First-principles data

We ran rVV10 on a two-dimensional structure of BiCu in No. 51 (thickness 1 layer) and found that its E_vac − EF is 3.99 eV.
We ran r2SCAN on the (001) surface of Y3Pt2Ga4 in C2/m (15.4 Å film) and found that its E_vac − EF is 3.97 eV.
We ran SCAN+rVV10 on a (100)-oriented beta-MoGe2 surface (film thickness 9.9 Å) and found that its E_vac − EF is 4.78 eV.
We ran HISS+SOC on a (110)-oriented film of Zr2ScMg (thickness ≈ 9 Å, Cd substituted for the outermost Mg) and found that its E_vac − EF is 3.47 eV.